| Formula | Space group | Theory | Plasma frequency [eV] | RMS Fermi velocity [×10⁵ m/s] | λ × ρ0 [×10⁻¹⁶ Ω m²] | Lowest plasma frequency ωp [eV] | Largest principal plasma frequency [eV] | Product of resistivity and electron mean free path along the most favourable axis [×10⁻¹⁶ Ω m²] |
|---|---|---|---|---|---|---|---|---|
| Mg3Ir4Al | P4/mmm | DFT (r2SCAN) | 7.12 | 8.01 | 8.64 | 5.70 | 7.73 | 7.34 |